{"formula": "crystalline Cu3Ni gate electrode on a-ZrO2, interfacial oxygen 2 nm⁻²", "xc": "DFT (r2SCAN)", "remark": "a learned potential made the glass", "work function of the separated electrode [eV]": 5.816, "unrelaxed work of adhesion [J/m²]": 2.224}
{"formula": "crystalline HfZrC2 gate electrode on a-HfSiO4", "xc": "DFT (r2SCAN)", "remark": "a learned potential made the glass", "work function of the separated electrode [eV]": 3.991, "unrelaxed work of adhesion [J/m²]": 1.195}
{"formula": "largely disordered Zn3Hf gate electrode on a-HfO2, interfacial oxygen 4.5 nm⁻²", "xc": "DFT (r2SCAN)", "remark": "a learned potential made the glass", "work function of the separated electrode [eV]": 4.686}
{"formula": "crystalline MoAlN2 gate electrode on a-ZrO2, interfacial oxygen 2 nm⁻²", "xc": "DFT (r2SCAN)", "remark": "a learned potential made the glass", "work function of the separated electrode [eV]": 4.650, "unrelaxed work of adhesion [J/m²]": 4.068}
{"formula": "crystalline MoZrC2 gate electrode on a-HfSiO4", "xc": "DFT (r2SCAN)", "remark": "a learned potential made the glass", "work function of the separated electrode [eV]": 3.532, "unrelaxed work of adhesion [J/m²]": 1.086}
{"formula": "crystalline NbAlN2 gate electrode on a-ZrO2, interfacial oxygen 4.5 nm⁻²", "xc": "DFT (r2SCAN)", "remark": "a learned potential made the glass", "work function of the separated electrode [eV]": 5.797}
{"formula": "crystalline Hf3YN4 gate electrode on a-Al2O3", "xc": "DFT (r2SCAN)", "remark": "a learned potential made the glass", "work function of the separated electrode [eV]": 3.582, "unrelaxed work of adhesion [J/m²]": 1.967}
{"formula": "Re3Mn on amorphous Al2O3", "xc": "DFT (r2SCAN)", "remark": "a learned potential made the glass", "work function of the separated electrode [eV]": 4.422, "unrelaxed work of adhesion [J/m²]": 2.237}
{"formula": "CoW gate electrode on a-HfO2", "xc": "DFT (r2SCAN)", "remark": "a learned potential made the glass", "work function of the separated electrode [eV]": 4.445, "unrelaxed work of adhesion [J/m²]": 2.735}
{"formula": "CoTl gate electrode on a-Al2O3", "xc": "DFT (r2SCAN)", "remark": "a learned potential made the glass", "work function of the separated electrode [eV]": 3.626, "unrelaxed work of adhesion [J/m²]": 0.298}
{"formula": "BaNb on amorphous HfO2", "xc": "DFT (r2SCAN)", "remark": "a learned potential made the glass", "work function of the separated electrode [eV]": 2.404, "unrelaxed work of adhesion [J/m²]": 2.346}
{"formula": "crystalline Ru3Ta gate electrode on a-Al2O3, interfacial oxygen 4.5 nm⁻²", "xc": "DFT (r2SCAN)", "remark": "a learned potential made the glass", "work function of the separated electrode [eV]": 5.179, "unrelaxed work of adhesion [J/m²]": 2.044}
{"formula": "crystalline Ta3TiN4 gate electrode on a-Al2O3, interfacial oxygen 2 nm⁻²", "xc": "DFT (r2SCAN)", "remark": "a learned potential made the glass", "work function of the separated electrode [eV]": 5.586, "unrelaxed work of adhesion [J/m²]": 1.478}
{"formula": "crystalline Ta3Hf gate electrode on a-Al2O3, interfacial oxygen 4.5 nm⁻²", "xc": "DFT (r2SCAN)", "remark": "a learned potential made the glass", "work function of the separated electrode [eV]": 4.281, "unrelaxed work of adhesion [J/m²]": 2.341}
{"formula": "Pd3Hf gate electrode on a-Al2O3", "xc": "DFT (r2SCAN)", "remark": "a learned potential made the glass", "work function of the separated electrode [eV]": 4.248, "unrelaxed work of adhesion [J/m²]": 1.521}
{"formula": "crystalline Ta3MoN4 on amorphous ZrO2 with 7 O/nm² between them", "xc": "DFT (r2SCAN)", "remark": "a learned potential made the glass", "work function of the separated electrode [eV]": 6.819}
{"formula": "crystalline Hf3TaN4 gate electrode on a-Al2O3", "xc": "DFT (r2SCAN)", "remark": "a learned potential made the glass", "work function of the separated electrode [eV]": 4.259, "unrelaxed work of adhesion [J/m²]": 1.065}
{"formula": "crystalline tungsten mononitride gate electrode on a-ZrO2, interfacial oxygen 4.5 nm⁻²", "xc": "DFT (r2SCAN)", "remark": "a learned potential made the glass", "work function of the separated electrode [eV]": 5.916}
{"formula": "crystalline NbW on amorphous Al2O3", "xc": "DFT (r2SCAN)", "remark": "a learned potential made the glass", "work function of the separated electrode [eV]": 4.607, "unrelaxed work of adhesion [J/m²]": 2.753}
{"formula": "crystalline Mo3WC4 gate electrode on a-HfSiO4, interfacial oxygen 4.5 nm⁻²", "xc": "DFT (r2SCAN)", "remark": "a learned potential made the glass", "work function of the separated electrode [eV]": 5.413}
{"formula": "largely disordered Zr3Cr on amorphous HfSiO4 with 7 O/nm² between them", "xc": "DFT (r2SCAN)", "remark": "a learned potential made the glass", "work function of the separated electrode [eV]": 3.314}
{"formula": "crystalline W3Ta gate electrode on a-Al2O3", "xc": "DFT (r2SCAN)", "remark": "a learned potential made the glass", "work function of the separated electrode [eV]": 4.790, "unrelaxed work of adhesion [J/m²]": 2.699}
{"formula": "crystalline Ti3TaN4 on amorphous HfO2 with 2 O/nm² between them", "xc": "DFT (r2SCAN)", "remark": "a learned potential made the glass", "work function of the separated electrode [eV]": 4.490, "unrelaxed work of adhesion [J/m²]": 3.405}
{"formula": "LuTl on amorphous ZrO2", "xc": "DFT (r2SCAN)", "remark": "a learned potential made the glass", "work function of the separated electrode [eV]": 3.216, "unrelaxed work of adhesion [J/m²]": 3.077}